First-principles data

PtO (Fm-3m) / SCAN (remark: doubtful: it includes the strain energy of another functional's geometry) / energy relative to the P42/m structure 841.5 meV/atom